monoclinic Li$_2$PbGeSeS$_3$ in Cm, no. 8
functional: rSCAN
remark: doubtful: it includes the strain energy of another functional's geometry
enthalpy of mixing ΔH$_{mix}$ from the I-42m end members Li$_2$PbGeSe$_4$ and Li$_2$PbGeS$_4$: 1.951 meV per atom

orthorhombic Li$_2$PbGeSe$_2$S$_2$ in Fmm2, no. 42
functional: M06-SX
remark: doubtful: it includes the strain energy of another functional's geometry
enthalpy of mixing ΔH$_{mix}$ from the I-42m end members Li$_2$PbGeSe$_4$ and Li$_2$PbGeS$_4$: 4.716 meV per atom